DFT results

Task: estimate the DFT-PBEsol result for ZnAl3Ru6Ta2 in I4mm (remark: doubtful).
Answer: ΔE_mix vs. P4/mmm TaRu3Al2 and P4/mmm TaRu3Zn2 6.058 meV/atom